First-principles data

formula & space group & functional & result \\
\hline
Cd$_{2}$PoSe & No. 115 & r2SCAN+rVV10 & electron mass (in the ab plane) 0.030 m_e; electron mass (along c) 0.047 m_e \\
MnTl$_{2}$Br$_{5}$ & No. 8 & r2SCAN+U+rVV10 & electron mass (along b) 1.0 m_e; electron mass (along c) 1.2 m_e \\
MgN$_{2}$O$_{6}$ & No. 29 & r2SCAN meta-GGA & electron mass (along c) 5.0 m_e; electron mass (along a) 32 m_e \\
C$_{12}$H$_{36}$Br$_{2}$P$_{4}$Tc & No. 121 & r2SCAN+rVV10 & electron mass (in the ab plane) 19 m_e; electron mass (along c) 12 m_e \\
C$_{38}$H$_{32}$F$_{2}$N$_{2}$Si$_{2}$ & No. 2 & r2SCAN+rVV10 & electron mass (at 14° from the normal to the ac plane) 1.3 m_e; electron mass (at 12° from a) 7.6 m_e \\
C$_{13}$H$_{14}$O$_{5}$ & No. 4 & r2SCAN+rVV10 & electron mass (along b) 3.1 m_e; electron mass (along a) 12 m_e \\
Sr$_{2}$BaAs$_{2}$ & No. 164 & r2SCAN+rVV10 & electron mass (in the ab plane) 0.81 m_e; electron mass (along c) 0.65 m_e \\
V$_{3}$Cr$_{2}$TlS$_{8}$ & No. 8 & r2SCAN meta-GGA & electron mass (along b) 8.0 m_e; electron mass (at 7° from a) 19 m_e; electron mass (at 7° from the normal to the ab plane) 46 m_e \\
Mn2ZrWO8 & Cmmm & r2SCAN+U & electron mass (along a) 0.50 m_e; electron mass (along c) 3.2 m_e; electron mass (along b) 24 m_e \\
C$_{17}$H$_{17}$N$_{3}$Zn & No. 15 & r2SCAN+rVV10 & electron mass (at 20° from c) 3.2 m_e; electron mass (at 20° from the normal to the bc plane) 12 m_e; electron mass (along b) 19 m_e \\
Cd$_{2}$Br$_{3}$F & No. 12 & r2SCAN+rVV10 & electron mass (at 10° from the normal to the ab plane) 0.38 m_e; electron mass (across that direction) 0.36 m_e \\
VCa$_{2}$O$_{3}$ & No. 164 & r2SCAN+U & electron mass (in the ab plane) 1.0 m_e; electron mass (along c) 7.0 m_e \\
LiGaS2 & Pna21 & r2SCAN meta-GGA & electron mass (along c) 0.37 m_e; electron mass (along b) 0.44 m_e; electron mass (along a) 0.57 m_e \\
K$_{3}$Cs$_{2}$H$_{5}$ & No. 12 & r2SCAN+rVV10 & electron mass (at 12° from [10−1]) 0.50 m_e; electron mass (at 11° from [101]) 0.59 m_e; electron mass (along b) 0.64 m_e \\
CdBa$_{2}$As$_{2}$ & No. 36 & r2SCAN+rVV10 & electron mass (along b) 0.16 m_e; electron mass (along c) 0.19 m_e; electron mass (along a) 0.24 m_e \\
ScRb$_{5}$O$_{4}$ & No. 59 & r2SCAN meta-GGA & electron mass (along a) 0.50 m_e; electron mass (along b) 0.53 m_e; electron mass (along c) 0.56 m_e \\
C$_{6}$H$_{5}$ClN$_{2}$O$_{2}$ & No. 2 & r2SCAN+rVV10 & electron mass (at 16° from [1−10]) 3.2 m_e; electron mass (at 11° from [01−1]) 10 m_e; electron mass (at 5° from [111]) 25 m_e \\
NaDy(SO$_{4}$)$_{2}$·H$_{2}$O & No. 152 & r2SCAN meta-GGA & electron mass (in the ab plane) 0.57 m_e; electron mass (along c) 0.54 m_e \\
KAgCl2 & P21/c & r2SCAN+rVV10 & electron mass (along b) 0.40 m_e; electron mass (at 10° from [10−1]) 0.48 m_e; electron mass (at 10° from [101]) 0.61 m_e \\
C$_{30}$H$_{30}$Er$_{2}$N$_{2}$O$_{16}$ & No. 2 & r2SCAN+rVV10 & electron mass (at 24° from the normal to the ac plane) 24 m_e \\
TlPuGeS3 & P21/m & r2SCAN+rVV10 & electron mass (along b) 0.42 m_e; electron mass (at 13° from [101]) 3.1 m_e; electron mass (at 13° from [10−1]) 11 m_e \\
Na2TlMnF8 & C2/m & r2SCAN+U & electron mass (along b) 2.9 m_e; electron mass (at 3° from the normal to the ab plane) 3.0 m_e; electron mass (at 3° from a) 12 m_e \\
VPbNa$_{2}$Cl$_{8}$ & No. 10 & r2SCAN+U+rVV10 & electron mass (along [101]) 0.28 m_e; electron mass (along b) 0.68 m_e \\
Na$_{2}$CaP$_{2}$S$_{6}$·8H$_{2}$O & No. 15 & r2SCAN+rVV10 & electron mass (along b) 0.95 m_e; electron mass (along c) 0.96 m_e; electron mass (normal to the bc plane) 1.8 m_e \\